First-principles data

| compound | space group | system | functional | remark | substitution energy [eV] |
|---|---|---|---|---|---|
| LiNbO3-type zinc metatitanate | R3c | Pb-for-Zn substitution, 1 in 8 | vdW-DF-cx | doubtful: it includes the strain energy of another functional's geometry | 1.58 |
| Tl₃TiOF₅ | P1 | Sb-for-Ti substitution, 1 in 4 | SOGGA | doubtful: it includes the strain energy of another functional's geometry | 6.28 |
| Pb₄Sn₂S₅Se | Pm | As-for-S substitution (site 1 of 5), 1 in 20 | hybrid DFT (HSE06) | doubtful: it includes the strain energy of another functional's geometry | 1.56 |
| Cu₆Zn | R3̄ | Hg-for-Zn substitution, 1 in 4 | hybrid DFT (HSE06) | - | 0.62 |
| α-NbPd₃ | - | Pb-for-Nb substitution, 1 in 9 | DFT-PBEsol | - | 0.99 |
| InCuGa₂O₄ | P1̄ | S-for-O substitution (site 2 of 4), 1 in 16 | DFT (r2SCAN) | - | 2.25 |
| WMoRu₅Co | Amm2 | Ga-for-Co substitution, 1 in 4 | DFT-PBEsol | - | -0.33 |
| Cd4Hg2SSe5 | R3 | As substituting for Hg (site 1 of 2), 1 in 4 | PET-OMAD-S (machine-learned potential) | - | 1.44 |